BaPd2Sn [P63/mmc], (11-24) surface by r2SCAN -> electron work function 3.22 eV
monoclinic Zn$_2$Ni$_3$O$_8$ [C2/m, monoclinic] by r2SCAN+U -> net magnetic moment μ 0.00 μB/atom
tetragonal Na$_8$Ag$_3$Cd [P422, tetragonal] by r2SCAN+rVV10 -> volume per atom 26.9 Å3/atom
YNbN2 [P63/mmc], neutral N vacancy, N-rich by r2SCAN -> energy of formation 4.26 eV
titania-B by r2SCAN+U -> density 3.70 g/cc, energy relative to competing phases 7 meV per atom; vs expt.: density 3.73 g/cm³ (TiO2(B), monoclinic)
tetragonal Fe$_4$Ge$_2$B [I4/mcm, tetragonal] by r2SCAN, with faces that a learned potential relaxed and DFT didn't -> 5 nm particle formation energy from slabs optimized with a machine learning potential rather than DFT 0.117 eV atom⁻¹
triclinic MgIn$_{14}$TcO$_{24}$ [P1, triclinic] by r2SCAN -> enthalpy of formation -1.88 eV atom⁻¹
Sn(SO4)2 [P21/c] by a search for surface states (r2SCAN) (remark: may differ on a face or cut of like energy) -> calculated total in-gap energy width of surface states 0.34 eV, calculated intrusion of filled surface bands into the bulk gap 0.29 eV, calculated intrusion of empty surface bands into the bulk gap 0.05 eV
Cs2HgSnTe4 [I-42m] by r2SCAN+rVV10 -> weighted surface energy of the Wulff shape 0.31 J/m^2, relative area of the most exposed facet family in the Wulff construction 29 %, flatness of the Wulff polyhedron 1, degree of elongation of the equilibrium particle shape 1.4, ECS sphericity 0.96, 5 nm particle formation energy -0.636 eV atom⁻¹
monoclinic Rb$_2$Lu$_2$Ti$_3$O$_{10}$ [P2$_1$/c, monoclinic] by r2SCAN -> bulk modulus B 93 GPa
Sr4GeS2 [I41/amd] by r2SCAN -> bulk modulus B 38 GPa
tetragonal K$_2$Li$_3$MnO$_4$ [I4$_1$/acd, tetragonal] by r2SCANh -> net magnetic moment μ 0.00 μB/atom